Simulation summary

1. HgCd2Te3 in Cmc21, (110) surface: DFT-r2SCAN surface energy γ 0.17 J m⁻²
2. Cd4Te3S in Pmm2, (122) surface: r²SCAN+rVV10 surface energy γ 0.39 J m⁻²
3. ZnNiDy(11-21) surface in P-62m, no spin: DFT-r2SCAN surface energy γ 1.29 J m⁻²
4. Zn4Cu4Ca3(510) surface in Immm: DFT-r2SCAN surface energy γ 0.89 J m⁻²
5. Tb3AlS6 in Cmc21, (110) surface: r²SCAN+rVV10 surface energy γ 0.80 J m⁻²
6. RbCu3Se2 in C2/m, (001) surface: DFT-r2SCAN surface energy γ 0.34 J m⁻²
7. WHf(111) surface in Pm-3m: DFT-r2SCAN surface energy γ 2.38 J m⁻²
8. ReWTi(021) surface in Cmcm: DFT-r2SCAN surface energy γ 3.51 J m⁻²
9. chalcopyrite BeGeAs2(111) surface: r²SCAN+rVV10 (remark: may be polar) surface energy γ 1.19 J m⁻²
10. Ga3Nb5(101) surface in I4/mcm: DFT-r2SCAN surface energy γ 2.26 J m⁻²
11. Au5Pt4(411) surface in I4/mmm: r²SCAN+rVV10 surface energy γ 1.72 J m⁻²
12. C40 TaSi2(22-43) surface in P6_422: DFT-r2SCAN surface energy γ 2.23 J m⁻²
13. Mg2Si2AsP3 in C2, (30-1) surface: DFT-r2SCAN surface energy γ 0.86 J m⁻²
14. In2CuSm(112) surface in I4/mmm: DFT-r2SCAN surface energy γ 1.06 J m⁻²
15. Tl4AuDy5(111) surface in P4/mmm: DFT-PBEsol surface energy γ 1.01 J m⁻²
16. Y2CaGe4O12(010) surface in Cmme: r²SCAN+rVV10 (remark: perhaps lowered by a distortion) surface energy γ 1.33 J m⁻²
17. C14 Zn2Ti(10-11) surface: DFT-r2SCAN surface energy γ 1.82 J m⁻²
18. AlScMgO4(11-20) surface in R3m: DFT-r2SCAN surface energy γ 1.42 J m⁻²
19. InBa3(210) surface in Pnma: DFT-r2SCAN surface energy γ 0.42 J m⁻²
20. Tl2Te3(001) surface in C2/c: r²SCAN+rVV10 surface energy γ 0.32 J m⁻²
21. Nb3Se4(11-20) surface in P6_3/m: DFT-r2SCAN surface energy γ 0.73 J m⁻²
22. GaCr2C MAX phase(10-10) surface: DFT-PBEsol surface energy γ 2.00 J m⁻²
23. RhTaP(012) surface in Pnma: DFT-r2SCAN surface energy γ 1.87 J m⁻²
24. Cd5Li2O5(011) surface in Amm2: DFT-r2SCAN surface energy γ 0.84 J m⁻²
25. Pt3RhSb8(10-2) surface in P2/m: r²SCAN+rVV10 surface energy γ 1.26 J m⁻²
26. GeTe2(101) surface in I-42d: DFT-r2SCAN surface energy γ 0.24 J m⁻²
27. Ni2In-type CaF2(11-24) surface: r²SCAN+rVV10 (remark: perhaps lowered by a distortion) surface energy γ 0.37 J m⁻² [observed: CaF2 (phase not stated): surface energy 0.45 J/m² (78 K)]
28. LaPd5 in P6/mmm, (10-12) surface: DFT-PBEsol surface energy γ 1.70 J m⁻²
29. SrGa2Se2S2 in Fddd, (113) surface: r²SCAN+rVV10 surface energy γ 0.60 J m⁻²
30. Y3ScS6 in Pnnm, (210) surface: DFT-r2SCAN (remark: may be polar) surface energy γ 0.88 J m⁻²
31. NbTi2O6(10-11) surface in P-31m: DFT-r2SCAN surface energy γ 0.90 J m⁻²
32. α-Si3N4(10-12) surface: r²SCAN+rVV10 surface energy γ 3.14 J m⁻² [observed: Si3N4 (phase not stated): mean surface energy 1.8 J/m² (powder, clean, not oxidised)]